dicobalt hexacarbonyl tert-butylacetylene adsorbed on bare bixbyite In2O3(111), molecular adsorption, coverage 0.56 nm⁻² by r2SCAN+rVV10 (remark: at best metastable, as a reacted form is lower in r2SCAN+rVV10; a bond of the surface opens) → shortest interfacial O-In bond, adsorbate O to substrate In 2.14 angstrom, shortest interfacial C-O bond, adsorbate C to substrate O 1.31 angstrom, largest change in Co-C bond length on adsorption 0.178 angstrom, largest change in C-O bond length on adsorption 0.123 angstrom, largest Δd(Co-Co) on adsorption 0.093 angstrom